Calculated properties

[HSE06] interstitial O near the interface of Hf0.5Zr0.5O2/SiO2 on Si(001), 0.7 Å into the amorphous SiO2 from interface 2, the first interface of SiO2 with Hf0.5Zr0.5O2, bonded to 1 Hf + 2 Zr at charge 0, bonded to 1 Hf + 2 Si at charge -2 (remark: one site in one model; its depth differs with its charge): total spin magnetization in charge state -2 = 0.00 μ_B, length of the shortest bond formed by the O atom, with Si, charge state -2 = 1.690 angstrom, atomic charge of O in the intrinsic atomic orbital basis, charge state -2 = -0.89 e